Calculated properties

r²SCAN run on Ca2Zn (I4/mmm, no. 139) finished: magnetic moment = 0.00 Bohr magnetons per atom
r2SCAN+rVV10 run on CsP2Ru2 (P4/mmm, no. 123) finished: magnetic moment = 0.00 Bohr magnetons per atom